With PET-OMat-S (machine-learned potential), we obtain for LaSe2 (P21/c) a V/N of 26.3 Å^3/atom.
Calculations on ordered Si0.5Ge0.5 (Cm) (at 3 gigapascals) with PBEsol yield a V/N of 20.6 Å^3/atom.
Calculations on PtPdAgSb (F-43m) with r2SCAN yield a V/N of 17.2 Å^3/atom.
With r2SCAN, we obtain for ordered Sn0.375Ge0.25Si0.375 (P3m1) (at 2 gigapascals) a V/N of 25.2 Å^3/atom.